Computed values

Q: What does DFT (r2SCAN) give for Ag<sub>2</sub>CuVO<sub>4</sub> (silver copper vanadium oxide) (Cc)?
A: The ΔH<sub>f</sub> is -1.32 eV per atom.